Simulation summary

With r2SCAN+rVV10, we obtain for the etch step (*O)SiF3 + MeOH(g) → *OH + SiF3(OCH3)(g) (MeOH breaking the last Si-O back bond; once the site has reacted with 1 HF) on α-quartz SiO2(0001) with 9.7 geminal silanols per nm² (1.44 nm² cell) (remark: not checked against measurements; a better way to the gas may need less) a desorption energy of the gas-phase product of 0.45 eV.